Simulation summary

Crystal	Space group	Method	Lowest q = 0 optical phonon frequency ν_opt (minus sign if imaginary) [1/cm]
ScYAl2N4	P2/m	GGA-PBEsol	120.9